According to r2SCAN+rVV10, Sn substituting for Te in 1T-HfTe2 (space group P-3m1) (1 in 18) (remark: doubtful: it includes the strain energy of another functional's geometry) has a substitutional energy of 2.68 eV. At the HSE06 hybrid DFT level, In substituting for Cu in Cu (space group Fm-3m) (1 in 27) (remark: doubtful: it includes the strain energy of another functional's geometry) shows a substitutional energy of 0.03 eV. According to GAM, Sb-site Ge in Au₇AgIn₂Sb₂ (space group #12) (1/4 substitution) (remark: doubtful: it includes the strain energy of another functional's geometry) has a substitutional energy of 0.20 eV. According to rev-vdW-DF2, In-site Pt in CsCl-type PdIn (1/16 substitution) (remark: doubtful: it includes the strain energy of another functional's geometry) has a substitutional energy of 0.43 eV. At the DFT (PBEsol) level, Ge-site Si in LaAg₂SnGe (space group #107) (1/5 substitution) shows a substitutional energy of 0.01 eV. At the SevenNet-l3i5 (machine-learned potential) level, Sn-site Zn (next to 6 Pd and 3 Pt) in PdPtSn (space group #189) (1/9 substitution) (remark: doubtful: it relaxed to a cell whose proportions differ from the given one's by over 8%) shows a substitutional energy of 0.16 eV. According to DFT (PBEsol), Ti-site Ag in NiAs-type TiS (1/18 substitution) has a substitutional energy of 3.65 eV. At the DFT (PBEsol) level, Se-site As in Sr₅Se₄Te (space group #87) (1/16 substitution) shows a substitutional energy of 3.01 eV. According to AM05, Mg-site Pb in MgTi₄InC₂ (space group #187) (1/4 substitution) (remark: doubtful: it includes the strain energy of another functional's geometry) has a substitutional energy of -1.32 eV. According to PET-OMat-S (machine-learned potential), N-site P in Co₄N (space group #221) (1/8 substitution) has a substitutional energy of 0.91 eV. According to DFT (PBEsol), As substituting for S in HfS2 (space group I41/amd) (1 in 16) (remark: doubtful) has a substitutional energy of 2.74 eV. According to DFT-LDA, Au substituting for Ni in RhNiP (space group P4/nmm) (1 in 8) (remark: doubtful: it includes the strain energy of another functional's geometry) has a substitutional energy of 3.26 eV.